Computed values

When gaseous AlH2Et (name: ethyldihydridoaluminium) is calculated with ωB97M-V//ωB97X-D3(BJ), the Al 3p character of the excess-electron orbital in the relaxed anion is 78 %, the Al 3s character of the excess-electron orbital in the relaxed anion is 10 %, the H 1s character of the excess-electron orbital in the relaxed anion is 4 % and the root-mean-square radius of the excess electron's orbital at the optimized anion geometry is 2.4 Å.
When Ce-doped polar orthorhombic ZrO$_2$ (Pca2₁) with Ce on 6.25% of cation sites ((001) film, -2% biaxial strain, Zr$_{30}$Ce$_2$O$_{64}$ SQS cell, homogeneous polarization switching with polar and spacer layers interchanged) is calculated with r²SCAN (remark: not checked against measurements), the ferroelectric switching barrier is 33.6 meV per formula unit, the E$_{reversed}$ − E$_{initial}$ (dopants fixed in place) is 0.0 meV per formula unit and the spontaneous polarisation along c, taken as half the switched charge is 55.8 μC/cm².
When an antiparallel bilayer of SnSe2 in AbC AcB stacking (under a vertical pressure of 1 GPa, sites lettered from the bottom, anions in capitals) is calculated with HSE06 on r²SCAN+rVV10 geometries (remark: not checked against measurements), the avg. ESP at upper-layer atoms minus avg. ESP at lower-layer atoms is 23.9 mV.
We ran ωB97X-D3(BJ) on gaseous GeFBr2⁺ (singlet, cation of: dibromofluorogermyl radical) and found that its distance between the germanium and fluorine atoms is 1.678 Å, its centre-to-ligand Ge–Br distance is 2.173 Å, its angle Br-Ge-Br is 128 ° and its angle subtended at Ge by Br and F is 116 °.
We ran harmonic transition-state theory on rev-vdW-DF2 on the reaction ring-C6* → chain-C6* on Rh(211) (chain-C6: a chain of bare carbon atoms, ring-C6: a ring of bare carbon atoms) (remark: this method missed its lab check on barriers) and found that its base-10 logarithm of the forward reaction rate constant in s⁻¹ at 200 °C is 6.2, its base-10 logarithm of the forward reaction rate constant in s⁻¹ at 300 °C is 7.5, its base-10 logarithm of the forward reaction rate constant in s⁻¹ at 400 °C is 8.4 and its decadic logarithm of the backward rate coefficient in s⁻¹ at 300 °C is -5.5.
We ran ωB97M-V with measured sublimation enthalpies and rev-vdW-DF2's formation energy of the solid on the reaction Co(CH2CHCH2)(CO)3(g) + AlH(CH3)2(g) → CoAl(s) + 5/2 C2H2(g) + 3 CO(g) + 7/2 H2(g) (remark: this method missed its lab check) and found that its heat of reaction at 298 K (ΔH) is 4.48 eV.
We ran LAK on r²SCAN geometries on an O atom (of a hydroxyl; neighbours Ga at 1.97 Å (which has 4 O), Zn at 1.98 Å (4 O); H at 0.979 Å; 0.98 Å from the defect) at interstitial H (charge +1; as a hydroxyl; nearest metals Zn at 2.3 Å, Ga at 2.4 Å, Ga at 2.8 Å, Zn at 3.0 Å and Zn at 3.1 Å) in Ga-Zn-O in the amorphous phase (Ga:Zn at. ratio 1:2) (remark: such values missed their lab check; a learned potential made the glass; includes a lasting rearrangement of the glass) and found that its ¹⁷O QCC (C_Q) is 6.50 MHz and its quadrupole asymmetry parameter η is 0.78.
We ran HSE06 ΔSCF on r²SCAN+rVV10 geometries on a C atom (bonded to 2 F and C) of intact adsorbed hexafluorobutadiene on hydroxylated monoclinic HfO$_2$ ($\bar{1}$11) facet with 2.3 terminal OH and 2.3 μ-OH groups per nm² (adsorbed at an areal density of 0.76/nm²) (remark: not checked against measurements; a bond of the surface opens) and found that its chemical shift ΔE$_b$ of the carbon 1s binding energy relative to carbon bonded to 2 fluorine atoms and to carbon in C$_4$F$_6$ vapour is -1.62 eV.
When the gas-phase dissociative ionization e⁻ + tBu-dad → (CH3)2CNCHCHNC(CH3)3 + CH3⁺ + 2 e⁻ (parent molecule: 1,4-di-tert-butyl-1,4-diazabutadiene) is calculated with ωB97M-V//ωB97X-D3(BJ), the thermochemical threshold E$_{th}$(0 K) is 12.59 eV.
When a Pca2_1 HfO$_2$(001) ferroelectric capacitor with CoAl(110) top and bottom electrodes in short circuit (8-cation-layer monodomain film, abrupt interfaces, CsCl-type CoAl electrodes strained to match, cubic fluorite as the polarization reference) is calculated with HSE06 band edges on the r²SCAN+rVV10 line-up (remark: this method missed its lab check; the electrode is strained by up to 7.3%), the conduction-band offset from the electrode Fermi level (P away from the interface) is 2.16 eV, the electron SBH at the interface on the head side of the polarization vector is 3.10 eV, the hole SBH at the interface on the tail side of the polarization vector is 4.05 eV and the Φ$_p$ (P pointing toward the interface) is 3.11 eV.
When tetragonal (P42/nmc) Hf0.5Zr0.5O2 with Sn on 6.25% of the cation sites (clamped to the polar phase's (111) plane at 0% biaxial strain, in its own lowest orientation, one quasi-random Hf15Zr15Sn2O64 cell) is calculated with r²SCAN+rVV10, the effective coordination number of Sn is 5.6, the average bond length of Sn is 2.061 Å, the effective coordination number of Hf is 6.4, the average bond length of Hf is 2.131 Å, the effective coordination number of Zr is 6.5 and the average bond length of Zr is 2.149 Å.
We ran harmonic transition-state theory on RPBE//rev-vdW-DF2 on the reaction Cu(acac)2* → Cu(CH3C(O)CHC(CH2)O)(acac)* + H* on Al-terminated θ-CuAl2(001) (acac: acetylacetonate) (remark: it probably has a faster way to split) and found that its log10 of the reaction probability per gas-surface collision at 300 °C is 0.0.
When the reaction SiFI* → SiI* + F* on Si-terminated hexagonal MoSi2(10-11) is calculated with harmonic transition-state theory on r²SCAN+rVV10//rev-vdW-DF2 (remark: the same calculation in rev-vdW-DF2 missed its lab check on barriers), the common logarithm of the rate constant of the back reaction in s⁻¹ per site, at 300 °C and unit coverages is 6.5.
When an In atom (bonded to 5 O; 3.37 Å from the defect) at an O vacancy (charge +2; the missing O was bonded to 1 In and 3 Zn; nearest metals Zn at 2.1 Å, In at 2.2 Å, Zn at 2.3 Å, Zn at 2.4 Å and In at 3.4 Å) in In-Zn-O in the amorphous phase (In:Zn at. ratio 1:3) is calculated with LAK on r²SCAN geometries (remark: such values missed their lab check, which had only other elements; a learned potential made the glass; includes a lasting rearrangement of the glass), the ¹¹⁵In C_Q is -99 MHz.
We ran RPBE//rev-vdW-DF2 on CH3 adsorbed on Ir(111) precovered with 5.8 CH3C per nm² (1.03 nm² cell) (remark: the same calculation in rev-vdW-DF2 missed its lab check on clean surfaces) and found that its surface binding energy of the adsorbate, E$_b$ (negative if bound) is -1.38 eV and its coverage-induced change in adsorption energy from the clean surface (positive if weaker) is 0.30 eV.
When one CO2 molecule in hydrogenated amorphous silicon carbonitride (SiCN:H) with 39% H (modelled as Si36N22C28H54) (at one cell's bottleneck, centred 1.96 Å from the nearest atom of the undisturbed glass, closest contact C to H 2.12 Å, at the transition state) is calculated with r²SCAN+rVV10 (remark: the glass is a bond-switching model; for the intact gas, which may also react with the glass), the total Bader charge of the molecule is -0.05 e, the max. bond length (molecule) is 1.168 Å, the largest atomic displacement u$_{max}$ (glass atoms only) is 0.61 Å and the strain energy stored in the glass is 0.26 eV.